DFT results

DFT (r2SCAN) run on K2CdP2O7 (C2/c) finished: net magnetic moment = 0.00 μB per atom